Calculated properties

## InGaZnO₄ (P2/m), vacancy–Si complex (V_In–Si_Ga), cation-ordered structure, In site coordinated by 6 O, average distance 2.19 Å, total magnetic moment 2 μB for q = 0 and 1 μB for q = -1
DD-r2SCAN + one-dimensional multiphonon theory with HSE06 coupling results
remark: one charge is never the lowest (negative U); the same atoms are lower as another defect; from an extrapolated curve; near or past the s-wave limit, so it only shows fast capture; such values missed their lab check badly, and real capture can be far faster
direct multiphonon capture cross-section at 300 K (hole capture at charge -1): 2.7e-14 cm²

## a Si dangling bond (backed by three C) with added S near the interface of nitrided SiO2 on the polar faces of 4H-SiC, 0.7 Å into the 4H-SiC from interface 1, the Si face, (0001), of 4H-SiC against nitrided SiO2
r²SCAN results
remark: one site in one model; a lower structure may be missing; its depth differs with its charge; the same calculation in HSE06 missed its lab check
transition level above valence band of 4H-SiC (0/-1): 1.20 eV

## the reaction Zr(CH3CH(CH2)CH3)CpCl2* + H* → ZrCpCl2* + CH3CH(CH3)CH3* on Al-terminated D023-ZrAl3(110)
harmonic transition-state theory on RPBE//rev-vdW-DF2 results
log10 of the forward rate constant in s⁻¹ (200 °C, per site at unit coverages): 9.1
log10 of the forward rate constant in s⁻¹ (300 °C, per site at unit coverages): 9.8
log10 of the forward rate constant in s⁻¹ (400 °C, per site at unit coverages): 10.4
log10 of the backward rate constant in s⁻¹ (300 °C, per site at unit coverages): -5.4

## ZrAl (Cmcm), vacancy–C complex (V_Al–Cᵢ), in a hole beside the vacant site
PBEsol + defect scattering theory results
remark: not checked against measurements
residual resistivity in the dilute limit (averaged over directions): 38.0 μΩ cm per at.%